Computed values

Calculations on Nb4CoSi (P4/mcc) with r2SCAN meta-GGA yield a r2SCAN resistivity of a square wire of width 8 nm at 300 K, including any spin-orbit correction of 91.5 uOhm cm, a τ_Drude(300 K) of 6.29 fs, a phonon-limited resistivity at 77 K from the Ziman formula (r2SCAN, including any spin-orbit correction) of 14.37 uOhm cm, a r2SCAN plasma frequency of 2.74 eV, a temperature coefficient of the phonon-limited resistivity at 300 K (r2SCAN, with any spin-orbit correction) of 0.370 % per K and a resistivity anisotropy ρ_max/ρ_min (r2SCAN, with any spin-orbit correction) of 1.51.